When Mn at the coincidence interface of Ru(0001) with Ti-terminated TiN(111) (one solute atom per 1.01 nm², matched at 16:13 surface cells, rotated by 13.9°, TiN strained by 0.3% and 0.3%) is calculated with r²SCAN (remark: this method missed its lab check; an idealized interface, with no sites tried inside the TiN; the conductor would break within itself first), the effect of solute on work of separation, per solute atom, Rice-Wang (positive = cohesion-enhancing, negative = embrittling), TiN-side fracture surface carrying the solute is 0.52 eV and the change in work of separation per unit area, solute on the TiN fracture surface is 0.08 J/m^2.

When a C atom (bonded to 3 H and Si; one of 3 alike) of intact adsorbed SiMe3(OMe) on uncovered (111) face of CoSi2 with a terminal silicon–cobalt–silicon trilayer (surface concentration Γ = 0.91 nm⁻²) is calculated with PBEsol ΔSCF on r2SCAN+rVV10 geometries (remark: its lab check passed, but had no case like this; the hole is probably overscreened in this small cell), the binding energy of the C 1s photoemission line (zero at the Fermi level, calibrated using one measured line) is 284.45 eV.